DFT-r2SCAN gives CuPt2S4 (P2/m, monoclinic) a hole effective mass in the heaviest direction of 1.908 m₀, an energy separation to the next band at the valence band maximum of 0.90 eV and an average effective mass of the heavier carrier of 0.77 m₀.
DFT-r2SCAN predicts that MnSb2O4 (P42/mbc) (remark: or more) has a hole effective mass in the heaviest direction of 50 m₀.